First-principles data

Crystal & Case & Theory & ²⁷Al nuclear quadrupole coupling constant (NQCC) [MHz] & Quadrupole asymmetry parameter & Spin-up minus spin-down electron count in the atom's Voronoi cell [electrons] & Atomic p spin population ρp (PAW sphere) [electrons] & d-projected spin magnetization within the atom's PAW sphere [electrons] \\
\hline
w-AlN & defect pair of a nitrogen vacancy and a substitutional zinc impurity at the aluminum site (V(N)–Zn(Al)), charge +1, spin 1/2, about Cs symmetry, nucleus: Al with 3 N at 1.82 to 1.83 Å, 3.53 Å from the atom with the most spin & HSE06 & 28.3 & 0.05 & 0.113 & 0.010 & 0.005 \\